{"formula": "In6LaMg2PrPt2", "sg": "Pmm2", "xc": "PBEsol+SOC", "net spin moment [μB per atom]": 0.2}
{"formula": "intermetallic Y3NiIn5", "sg": "P31m", "case": "neutral Y-site vacancy, 27-atom supercell, referenced to the pure elements", "xc": "r2SCAN+rVV10", "formation enthalpy [eV]": 3.3}
{"formula": "BiNSr3", "sg": "P63/mmc", "case": "S dopant on a N site, site fraction 1/6", "xc": "hybrid DFT (HSE06)", "remark": "doubtful: it includes the strain energy of another functional's geometry", "energy of substitution [eV]": -1.4}
{"formula": "intermetallic TaRh (100)", "sg": "Pmma", "case": "d_slab = 20.4 Å", "experiment": "bulk TaRh (phase not stated): band gap = 0 eV (a metal, no gap)", "xc": "DFT (PBEsol)", "calculated band gap [eV]": 0.0}
{"formula": "Pt3NiO8", "case": "neutral Ni-on-Pt antisite in a sheet, 36-atom cell", "xc": "DFT (PBEsol)", "E_vac − E_CBM [eV]": 6.5}
{"formula": "CrNi5", "sg": "P4/mmm", "xc": "hybrid DFT (HSE06)", "density of states within about 0.2 eV of the Fermi energy [states/eV per atom]": 0.444, "degree of spin polarisation around E_F [%]": -28.48, "maximum local spin moment [Bohr magnetons]": 2.509}
{"formula": "ordered In0.25Al0.75As0.5Sb0.5", "sg": "P-4m2", "case": "neutral As-on-Al antisite (next to 2 As and 2 Sb), 32-atom supercell, referenced to the pure elements", "xc": "DFT-LDA", "remark": "doubtful: it includes the strain energy of another functional's geometry", "formation enthalpy [eV]": 1.7}
{"formula": "ordered NbWS1.5Se2.5", "sg": "Pm", "case": "neutral W-site vacancy (next to 2 S and 4 Se), 24-atom supercell", "xc": "r2SCAN+D3(BJ)", "density of states within about 0.4 eV of the Fermi energy [states/eV per atom]": 0.286}
{"formula": "intermetallic CuSn2 (111)", "sg": "Fm-3m", "case": "d_slab = 18.5 Å", "xc": "hybrid DFT (HSE06)", "remark": "doubtful: it includes the strain energy of another functional's geometry", "surface energy per unit area [J m-2]": 0.5}
{"formula": "CuHgIS", "sg": "Pna21", "case": "neutral S self-interstitial, 32-atom supercell", "xc": "hybrid DFT (HSE06)", "calculated largest E_g near the Fermi energy [eV]": 1.615, "calculated electronic gap between occupied and empty levels [eV]": 1.615}
{"formula": "NiAuIn2", "sg": "P-3m1", "case": "(11-20) surface, 8.3 Å film", "xc": "DFT (PBEsol)", "work function φ [eV]": 4.3}
{"formula": "Rb2NaAs (rubidium sodium arsenide)", "sg": "P63/mmc", "xc": "evGW@r2SCAN", "calculated band gap [eV]": 0.8}